Formula, Case, Functional, Remark, Passivation reaction energy (negative if exothermic) exchanging atoms with hcp Mg and hcp Hf (Fermi level at mid-gap of amorphous In2O3) [eV]
an O vacancy with Mg in place of Hf beside it near the interface of amorphous HfO2 on amorphous In2O3, 0.6 Å into the amorphous In2O3 from interface 1, HISS, one site in one model; a lower state of another sort isn't counted; a lower structure may be missing; a hybrid's energy for a metal is a doubtful reference; not checked against measurements, 5.26